Q: What does ωB97M-V//r2SCAN+rVV10 give for the reaction O-Zr(C5H5)(NMe2)2* + OH → O-Zr(C5H5)(NMe2)(OH)* + NMe2 (ligand's substitution by a radical; following O-H* + ZrCp(NMe2)3 → O-Zr(C5H5)(NMe2)2* + HNMe2; the grafted Zr is bonded to one O of the surface) on α-cristobalite SiO2(101) with 4.9 single silanols per nm² (1.63 nm² cell) (remark: not checked against measurements)?
A: The ΔE_rxn from the separated reactants to the separated products is -1.60 eV.

Task: estimate the PBE0-D3(BJ) on r2SCAN+rVV10 geometries result for the reaction Si-OH + CH3OH → Si-OCH3 + H2O of one molecule with one Si-OH bond in amorphous SiO2 network averaging 1/6 OH group per Si atom (model stoichiometry Si36O75H6) (at a 1.61 Å scissile bond chosen as representative, where the attacked silicon has 4 O ligands and the leaving oxygen binds 1 H and 1 Si at 122° to the bond) (remark: the same calculation in r2SCAN+rVV10 missed its lab check on reaction energies; the glass is a bond-switching model).
Answer: energy change on reaction (starting from the free gas and the empty glass, by-product lost to the gas phase, negative if energetically favoured) 0.07 eV

Task: estimate the r2SCAN+rVV10 result for the etch step *Sn + *OH + HCl(g) → *Sn-Cl + H2O(g) (HCl turning OH into H2O; once the site has reacted with 1 HCl) on rutile-structured SnO2 (110) surface without adsorbates (supercell cross-section 1.29 nm²) (remark: not checked against measurements; sensitive to the slab's thickness).
Answer: ΔE (separated reactants → separated products) 1.17 eV, energy of the separated products relative to the separated reactants for the best site found 0.16 eV and ΔE (separated reactants → adsorbed products) -1.10 eV

Q: What does r2SCAN+rVV10//rev-vdW-DF2 give for the reaction MoHCp2* → MoH(Cp)* + (Cp)* on Si-terminated Mo5Si3(110) (remark: this method puts whole depositions too far uphill)?
A: The ΔEr (each adsorbed species calculated separately) is -0.98 eV.

Q: What does HSE06-D3(BJ)//r2SCAN+rVV10 give for the etch step (*P)2(*PCl)GaCl → the surface without it + GaCl(g) (GaCl leaving; once the site has reacted with 1 Cl2) on clean GaP(110) slab (1.25 nm^2 surface supercell) (remark: not checked against measurements)?
A: The net reaction energy after product desorption is 3.36 eV and the ΔE_des of the gaseous product is 1.38 eV.

Task: estimate the optB88-vdW//rev-vdW-DF2 result for hydrogen transfer to the surface (AlH(CH3)2* → Al(CH3)2* + H*) on Al-terminated RuAl(100) with an initial Al adatom density of 14.9 nm⁻² (cell cross-section 1.07 nm^2) (remark: this method puts whole depositions too far uphill; the layer is metastable).
Answer: ΔEr (each adsorbed species calculated separately) 0.12 eV

Task: estimate the optB88-vdW//rev-vdW-DF2 result for SiFCH3* → SiCH3* + F* on the Mo/Si-terminated (110) surface of tetragonal MoSi2 (remark: not checked against measurements).
Answer: ΔEr (each adsorbed species calculated separately) 0.08 eV

Q: What does r2SCAN+rVV10//rev-vdW-DF2 give for the reaction H2* → 2 H* on Al-terminated Ni2Al3(10-11) (remark: not checked against measurements)?
A: The ΔEr (each adsorbed species calculated separately) is -0.92 eV.

Task: estimate the r2SCAN+rVV10//rev-vdW-DF2 result for the reaction HfCp(NH)Cl2* → HfCpCl2* + NH* on Hf/N-terminated HfN(100) (remark: this method puts whole depositions too far uphill).
Answer: ΔEr (each adsorbed species calculated separately) 1.37 eV

Q: What does optB88-vdW//rev-vdW-DF2 give for the reaction Si2H6* → 2 SiH3* on Ni-terminated δ-Ni2Si(100) (axes b < a < c) precovered with 5.7 CO per nm² (cell cross-section 1.05 nm^2) (remark: not checked against measurements; an adsorbate has partly split; it may split as it lands; the layer rearranges into a higher form than its reference, and a lower one may exist)?
A: The ΔEr (each adsorbed species calculated separately) is -0.83 eV.

Q: What does r2SCAN+rVV10//rev-vdW-DF2 give for the reaction SiI2CH3* → CH3* + SiI2* on Si-terminated HfSi(210) (axes b < c < a) (remark: not checked against measurements)?
A: The ΔEr (each adsorbed species calculated separately) is 0.71 eV.

Q: What does RPBE//rev-vdW-DF2 give for the reaction Co(CH2CHCH2)(CO)3* → Co(CO)3* + CH2CHCH2* on Co/Si-terminated CoSi2(110) (remark: this method puts whole depositions too far uphill; an adsorbed state has a lower form, perhaps behind a barrier)?
A: The ΔEr (each adsorbed species calculated separately) is -2.06 eV.

Q: What does r2SCAN+rVV10//rev-vdW-DF2 give for the reaction Rh(acac)(cod)* → Rh(acac)* + cod* on Rh(100) (acac: acetylacetonate, cod: 1,5-cyclooctadiene) (remark: this method puts whole depositions too far uphill)?
A: The ΔEr (each adsorbed species calculated separately) is -0.04 eV.

Q: What does optB88-vdW//rev-vdW-DF2 give for the reaction SiH2I2* → SiH2I* + I* on Si-terminated PtSi(011) (axes b < a < c) precovered with 4.4 PF3 per nm² (cell cross-section 1.58 nm^2) (remark: not checked against measurements; the layer rearranges into a lower form than its reference; an adsorbed state may be short-lived; the surface itself rearranges; the layer rearranges into a higher form than its reference, and a lower one may exist; the layer has a lower arrangement that the search missed; the search may have missed a lower arrangement of the layer)?
A: The ΔEr (each adsorbed species calculated separately) is -0.76 eV.

Task: estimate the rev-vdW-DF2//r2SCAN+rVV10 result for the etch step *W + *OH + HBr(g) → *W-Br + H2O(g) (HBr turning OH into H2O; once the site has reacted with 1 HBr) on W(110)-(2×1)-O (0.5 ML O in threefold hollows) (1.13 nm^2 surface supercell) (remark: not checked against measurements; other bonds change too).
Answer: ΔE_rxn (separated reactants → separated products) -0.57 eV, lowest reaction energy found among the sites, separated reactants to separated products -0.61 eV, ΔE_rxn (separated reactants → adsorbed products, before desorption) -1.15 eV and ΔE_des of the gaseous product 0.59 eV

Task: estimate the r2SCAN+rVV10//rev-vdW-DF2 result for F elimination from adsorbed SiHF3 to adsorbed SiHF2 on Si-terminated ZrSi2(021) (lattice axes c < a < b) (remark: not checked against measurements).
Answer: ΔEr (each adsorbed species calculated separately) -0.83 eV